First-principles data

At the PET-OMAD-S (machine-learned potential) level, monoclinic ordered GeS0.5Se0.25Te0.25 [Cm] (+3% uniaxial strain along [001], other dimensions held) shows a strain energy of 4.977 meV per atom and a uniaxial stress σ (positive in tension) of 2.346 GPa. At the MACE-MPA-0 (machine-learned potential) level, cubic ordered Sr0.25Ca0.75F2 [Pm-3m] (+1% uniaxial strain along [111]) shows a strain energy of 0.329 meV per atom and a uniaxial stress σ (positive in tension) of 0.703 GPa.